Computed values

Sr2NiO2F2 (space group I4/mmm) / DFT-r2SCAN / mean density of states in a window of roughly ±0.2 eV centred on E_F: 0.260 states/eV per atom / spin polarization near the Fermi level: -66.56 % / largest on-site spin moment: 1.014 μB
monoclinic SnSi₄ (space group C2/m), with the lattice vectors of GeSi₄ / DFT-HSE06 / calculated E_g^dir: 0.838 eV
orthorhombic CsRb₃AuBr₃ (space group Amm2) / DFT-r2SCAN / formation energy from the elements: -1.6 eV/atom
orthorhombic LaLuAg₂O₂ (space group Imma) / DFT-HSE06 / volume per atom: 20 Å^3/atom